Computed values

When a free-standing (001) film of 6 cation layers cut from polar orthorhombic (Pca21) HfO2 (polar axis c, in-plane lattice relaxed, with areas as cut, with 1 × (OH⁻ added on the positive face and H⁺ added on the negative face) per 26 Å² cell) is calculated with HSE06 on r2SCAN+rVV10 geometries (remark: not checked against measurements), the γ_surf (mean of both faces, relative to the crystal and free H2O at 0 K) is 1.24 J m-2, the total energy referenced to the bulk monoclinic (P21/c) crystal and isolated H2O molecules at T = 0 K is 409.0 meV per cation and the E(parent bulk) − E(monoclinic P21/c bulk) is 72.4 meV per cation. When a free-standing (112) film of 8 cation layers cut from tetragonal (P42/nmc) ZrO2 (indexed on a 3.6 × 3.6 × 5.2 Å cell, with 1 × (O added as a peroxide) on each face per 37 Å² cell) is calculated with r2SCAN+rVV10 (remark: not checked against measurements), the γ_surf (mean of both faces, relative to the crystal and free O2 at 0 K) is 1.69 J m-2, the total energy referenced to the bulk monoclinic (P21/c) crystal and isolated O2 molecules at T = 0 K is 549.3 meV per cation, the E(parent bulk) − E(monoclinic P21/c bulk) is 60.9 meV per cation, the reaction energy per O added to the bare film as a peroxide from O2 (negative if favourable) is -0.574 eV, the absolute vacuum-level difference between the two surfaces is 0.00 eV and the Δ(E_vac − E_VBM) relative to the bare film (bulk VBM, mean of the two faces) is 1.20 eV. We ran r2SCAN on r2SCAN+rVV10 geometries on a Pca2_1 Hf0.5Zr0.5O2 (110) slab in vacuum (8 cation layers) (polar axis c, Hf and Zr in alternate planes, in-plane lattice relaxed, with areas as cut, bare) (remark: not checked against measurements) and found that its γ_surf (mean of both faces) is 1.70 J m-2, its ΔE vs. bulk monoclinic (P21/c) is 543.4 meV per cation, its E(parent bulk) − E(monoclinic P21/c bulk) is 55.3 meV per cation and its absolute vacuum-level difference between the two surfaces is 0.00 eV.